compound & space group & system & method & remark & result \\
\hline
Pt₃TeSSe₄ & - & atomically thin sheet, +1.6% uniaxial strain along the shortest lattice vector & DFT (PBE) & - & energy difference ΔE with respect to the unstrained lattice 1.928 meV atom⁻¹; σ_2D (uniaxial, tensile positive) 1.038 N/m \\
monoclinic ZnBe₅O₆ & #8 & +2% biaxial strain in (001), no Poisson relaxation & SevenNet-0+D3(BJ) (machine-learned potential) & - & energy difference ΔE with respect to the unstrained lattice 8.922 meV atom⁻¹; mean biaxial stress (tension positive) 8.970 GPa \\
tetragonal GeSi₅N₈ & #82 & biaxially strained by -0.8% in the (001) plane & DFT (PBE) & - & energy difference ΔE with respect to the unstrained lattice 1.434 meV atom⁻¹; mean biaxial stress (tension positive) -2.734 GPa \\
SiGe & Pmma & +3% biaxial strain in the (010) plane & AM05 & - & energy difference ΔE with respect to the unstrained lattice 20.18 meV atom⁻¹; mean biaxial stress (tension positive) 4.896 GPa \\
rhombohedral Ti₂CN & #166 & +1.5% axial strain in the [11̄00] direction & GFN1-xTB (tight binding) & - & energy difference ΔE with respect to the unstrained lattice 2.287 meV atom⁻¹; uniaxial stress σ (positive in tension) 4.625 GPa \\
orthorhombic AlGaAsSb & #25 & -3% biaxial strain in (001), no Poisson relaxation & DFT (LDA) & - & energy difference ΔE with respect to the unstrained lattice 21.84 meV atom⁻¹; mean biaxial stress (tension positive) -4.984 GPa \\
cubic AlNi₄Ti & #216 & biaxially strained by -2.4% in the (001) plane & MEAM (force field) & - & energy difference ΔE with respect to the unstrained lattice 10.59 meV atom⁻¹; mean biaxial stress (tension positive) -5.987 GPa \\
trigonal CdMgSe₂ & #156 & +1.5% biaxial strain in (112̄0), no Poisson relaxation & PET-OMat-S (machine-learned potential) & - & energy difference ΔE with respect to the unstrained lattice 3.899 meV atom⁻¹; mean biaxial stress (tension positive) 1.431 GPa \\
orthorhombic Ti₃SrBa₂O₉ & #38 & biaxially strained by -2.4% in the (001) plane & DFT (PBEsol) & - & energy difference ΔE with respect to the unstrained lattice 17.42 meV atom⁻¹; mean biaxial stress (tension positive) -9.570 GPa \\
InAlAsSb & P3m1 & +0.75% biaxial strain in the (10-10) plane & SevenNet-0 (machine-learned potential) & - & energy difference ΔE with respect to the unstrained lattice 0.776 meV atom⁻¹; mean biaxial stress (tension positive) 0.547 GPa \\
cubic iridium triantimonide (IrSb₃) & #204 & -1.6% axial strain in the [111] direction & DFT (PBEsol) & - & energy difference ΔE with respect to the unstrained lattice 2.882 meV atom⁻¹; uniaxial stress σ (positive in tension) -2.281 GPa \\
rhombohedral Hf₃Si₃N₈ & #146 & +2.25% axial strain in the [0001] direction & DFT (PBE) & doubtful & energy difference ΔE with respect to the unstrained lattice 5.837 meV atom⁻¹ \\
stannite Cu2HgSnSe4 & I-42m & +2.25% shear strain between [001] and [110] & DFT (r2SCAN) & - & energy difference ΔE with respect to the unstrained lattice 1.142 meV atom⁻¹; shear stress component 0.666 GPa \\
rhombohedral BiFeO3 & R3c & -0.75% biaxial strain in the (0001) plane & SevenNet-l3i5 (machine-learned potential) & - & energy difference ΔE with respect to the unstrained lattice 1.173 meV atom⁻¹; mean biaxial stress (tension positive) -1.941 GPa \\
monoclinic TaLa₂SbO₈ & #8 & biaxially strained by +2% in the (010) plane & DFT (PBEsol) & - & energy difference ΔE with respect to the unstrained lattice 7.243 meV atom⁻¹; mean biaxial stress (tension positive) 4.202 GPa \\
Mg6O5S & P2/m & -1.5% uniaxial strain along [010] & MACE-MPA-0 (machine-learned potential) & - & energy difference ΔE with respect to the unstrained lattice 1.585 meV atom⁻¹; uniaxial stress σ (positive in tension) -3.131 GPa \\
tetragonal RuHfSr₂O₆ & #123 & biaxially strained by -3% in the (110) plane & SevenNet-l3i5 (machine-learned potential) & - & energy difference ΔE with respect to the unstrained lattice 28.30 meV atom⁻¹; mean biaxial stress (tension positive) -11.96 GPa \\
monoclinic Ni₃GeSi₂ & #6 & -1% axial strain in the [001] direction & DFT (LDA) & doubtful: the k-mesh, or the interpolation on it, may be too coarse & energy difference ΔE with respect to the unstrained lattice 0.474 meV atom⁻¹; uniaxial stress σ (positive in tension) -1.022 GPa \\
tetragonal SnTiBa₂O₆ & #123 & biaxially strained by +0.5% in the (001) plane & PET-OMat-S (machine-learned potential) & - & energy difference ΔE with respect to the unstrained lattice 0.602 meV atom⁻¹; mean biaxial stress (tension positive) 1.374 GPa \\
trigonal InZr₂S₃ & #164 & +1.6% biaxial strain in (101̄0), no Poisson relaxation & PET-OMAD-S (machine-learned potential) & - & energy difference ΔE with respect to the unstrained lattice 3.337 meV atom⁻¹; mean biaxial stress (tension positive) 1.508 GPa \\
tetrataenite (FeNi) & - & -0.5% axial strain in the [100] direction & MACE-MPA-0 (machine-learned potential) & - & energy difference ΔE with respect to the unstrained lattice 0.231 meV atom⁻¹; uniaxial stress σ (positive in tension) -1.310 GPa \\
rock salt zinc oxide & - & biaxially strained by -1% in the (001) plane & r2SCAN+D3(BJ)-ATM & - & energy difference ΔE with respect to the unstrained lattice 1.538 meV atom⁻¹; mean biaxial stress (tension positive) -2.613 GPa \\
orthorhombic SnHfO₄ & #65 & biaxially strained by +1% in the (001) plane & DFT (PBEsol) & - & energy difference ΔE with respect to the unstrained lattice 2.374 meV atom⁻¹; mean biaxial stress (tension positive) 3.359 GPa \\
half-Heusler titanium cobalt antimonide & #216 & +2.4% axial strain in the [110] direction & DFT (PBEsol) & - & energy difference ΔE with respect to the unstrained lattice 5.782 meV atom⁻¹; uniaxial stress σ (positive in tension) 4.710 GPa \\
tetragonal NbTaTl₂O₆ & #123 & +1% axial strain in the [110] direction & DFT (PBEsol) & - & energy difference ΔE with respect to the unstrained lattice 0.930 meV atom⁻¹; uniaxial stress σ (positive in tension) 2.456 GPa \\
rhombohedral Sn₅Se₂Te₃ & #166 & -2.4% axial strain in the [0001] direction & DFT (r2SCAN) & - & energy difference ΔE with respect to the unstrained lattice 2.358 meV atom⁻¹; uniaxial stress σ (positive in tension) -1.048 GPa \\
trigonal Mo₂SeTe₃ & #156 & -0.8% axial strain in the [0001] direction & rev-vdW-DF2 & - & energy difference ΔE with respect to the unstrained lattice 0.304 meV atom⁻¹; uniaxial stress σ (positive in tension) -0.403 GPa \\
monoclinic Al₄ScYN₆ & #8 & +1.5% biaxial strain in (001), no Poisson relaxation & PET-MAD-S 1.6 (machine-learned potential) & - & energy difference ΔE with respect to the unstrained lattice 6.892 meV atom⁻¹; mean biaxial stress (tension positive) 6.949 GPa \\
tetragonal SnNbBa₂O₆ & #123 & biaxially strained by -1.5% in the (001) plane & PET-MAD-S 1.6 (machine-learned potential) & - & energy difference ΔE with respect to the unstrained lattice 6.562 meV atom⁻¹; mean biaxial stress (tension positive) -5.164 GPa \\
monoclinic PdSeS & #14 & -1% axial strain in the [001] direction & r2SCAN+rVV10 & - & energy difference ΔE with respect to the unstrained lattice 0.161 meV atom⁻¹; uniaxial stress σ (positive in tension) -0.255 GPa \\
monoclinic Al₃Ga₂CuO₈ & #8 & +3.38% [001]/[010] shear strain & DFT (PBEsol) & - & energy difference ΔE with respect to the unstrained lattice 2.686 meV atom⁻¹; shear stress component 2.385 GPa \\
orthorhombic Hg₄Zn₄CuCo & #35 & -3.6% strain along the [100] axis, no transverse cell relaxation & SevenNet-0 (machine-learned potential) & - & energy difference ΔE with respect to the unstrained lattice 8.526 meV atom⁻¹; uniaxial stress σ (positive in tension) -3.873 GPa \\